First-principles data

Crystal & Symmetry & Case & Method & RPBE reaction energy for formation from the competing phases [meV per atom] \\
\hline
SrYS$_{2}$ & R-3m, rhombohedral & compare: mixture & RPBE against the same mixture & 41 \\